Compound  System  Method  Remark  ¹⁰³Rh principal hyperfine coupling of smallest magnitude [MHz]  Second-largest-magnitude principal value of the ¹⁰³Rh hyperfine tensor [MHz]  Largest-magnitude principal value of the ¹⁰³Rh hyperfine tensor [MHz]  Core-polarization part of the isotropic ¹⁰³Rh hyperfine coupling [MHz]
wurtzite zinc(II) oxide  Rh_Zn defect, charge +1, spin 1, about C3v symmetry, nucleus: Rh with 5 O at 2.04 to 2.08 Å, part of the defect and with the most spin  HSE06  transition-metal guests' couplings missed their lab check; the orbital term is left out, and may be large  30.1  30.1  105  14.2